| compound | space group | method | conduction-band density-of-states effective mass [mₑ] | effective density of states in the conduction band at 300 K [cm⁻³] | spacing of the two lowest CBs [eV] | hole effective mass mh* [mₑ] | density-of-states mass md* for holes [mₑ] | hole effective density of states (Nv) at 300 K [cm⁻³] |
|---|---|---|---|---|---|---|---|---|
| Fr4TiSe4 | I-42m | r²SCAN+rVV10 | 2.7 | 1.1e+20 | 0.05 | 2.4 | 4.9 | 2.7e+20 |